Simulation summary

monoclinic Cs2CaCd2Se4 (C2/m), (010) in-plane biaxial strain of -3%
functional: DFT-PBEsol
lowest q = 0 optical phonon frequency ν_opt (minus sign if imaginary): 47.91 cm⁻¹
one-third of the trace of the high-frequency dielectric tensor: 5.617
static refractive index n(0) averaged over directions: 2.370

tetragonal RuNiCu4 (P4/mmm)
functional: DFT-PBEsol
remark: doubtful
λ: 0.483

tetragonal KAgSe (P4/nmm), [001], [110] shear strain component = +3.6%
functional: DFT-r2SCAN
calculated minimum vertical band gap: 0.937 eV

Hf3InN (Pm-3m)
functional: MACE-MPA-0 (machine-learned potential)
bulk modulus K: 155 GPa

Li2BaHfO4 (I-42m)
functional: DFT-HSE06
average volume per atom: 14.1 A^3/atom

orthorhombic PtAu2Hg (Cmm2)
functional: DFT-r2SCAN
N(E) within ~0.4 eV of EF: 0.309 states/eV per atom
ω_max(Γ) of the simulation cell: 146.2 cm⁻¹

rhombohedral Cd4MgS4Se (R3m), (11-20) in-plane biaxial strain of +1.6%
functional: PBEsol+D3
average volume per atom: 24.5 A^3/atom

orthorhombic WGeSi (F222)
functional: TM
ΔEf: -0.17 eV atom⁻¹